DFT results

formula  symmetry  method  result
tetragonal BaIrAuGa2  No. 123  r²SCAN  shortest Ir–Ga distance 2.37 Å; shortest Ir–Au distance 2.71 Å; shortest Ba–Au distance 3.35 Å
trigonal NiPd2Zn3  No. 164  r²SCAN  shortest Pd–Zn distance 2.52 Å; shortest Ni–Zn distance 2.54 Å